boron at a Σ19 [1-10](116) symmetrical tilt grain boundary in body-centered cubic molybdenum, 1.63 solute atoms/nm² | DFT-PBEsol (remark: the same calculation in r2SCAN missed its lab check) | minimum segregation energy over all sites, relative to the most stable bulk Mo site (negative if bound) -3.40 eV